Simulation summary

TaNbN2Br2 (P3m1)
functional: PBE+D3(BJ)
density of states within about 0.4 eV of the Fermi energy: 0.447 states/eV per atom
alloy formation enthalpy from the P3m1 parent compounds NbNBr and TaNBr: -20.47 meV per atom